First-principles data

Crystal, Case, Functional, Remark, ¹⁷O C_Q [MHz], Quadrupolar asymmetry
melt-quenched amorphous InGaZnO4 (quench rate 3 K/ps), "O atom (bonded to 2 In and 1 Ga; 2.96 Å from the defect) at an O vacancy holding two H (charge 0; as two H on metals; the missing O was bonded to 2 In and 1 Zn; nearest metals In at 2.0 Å, In at 2.1 Å, Zn at 2.2 Å, Ga at 2.9 Å and Zn at 3.3 Å)", r2SCAN, such values missed their lab check; a learned potential made the glass, 5.12, 0.34